- InAlP2 (space group P-4m2): r2SCAN bulk modulus 79 GPa
- AlTa3 (space group No. 223): r2SCAN bulk modulus 186 GPa
- copper(II) metavanadate (space group No. 2): r2SCAN+U bulk modulus 42 GPa
- NbTi4O8 (space group No. 8): r2SCAN+U+rVV10 bulk modulus 105 GPa
- Ir5Nb3 (space group No. 38): r2SCAN bulk modulus 293 GPa
- Ti4CN (space group No. 14): r2SCAN bulk modulus 205 GPa
- Ru2YB2 (space group No. 70): r2SCAN bulk modulus 191 GPa
- X2-yttrium monosilicate (space group No. 15): r2SCAN bulk modulus 99 GPa [lab value: bulk modulus = 108 GPa (X2, ceramic)]
- Bi2PbS4 (space group No. 62): r2SCAN+rVV10 bulk modulus 34 GPa [lab value: bulk modulus = 51 GPa (galenobismutite, single crystal, third-order Birch-Murnaghan fit to 20.9 GPa, X-ray diffraction under pressure)]
- Ga2Mg4Y (space group No. 65): r2SCAN bulk modulus 54 GPa
- HgNi8Co3P8O32 (space group No. 1): r2SCAN+U bulk modulus 104 GPa
- Ni2YGe3 (space group No. 139): r2SCAN bulk modulus 122 GPa
- Zn7Rh(O2)8 (space group P-1): r2SCAN bulk modulus 164 GPa
- In4Se3 (space group Pnnm): r2SCAN bulk modulus 28 GPa
- ZrZnCl6 (space group No. 163): r2SCAN+rVV10 bulk modulus 17 GPa
- Pb3B2O6 (space group No. 12): r2SCAN bulk modulus 37 GPa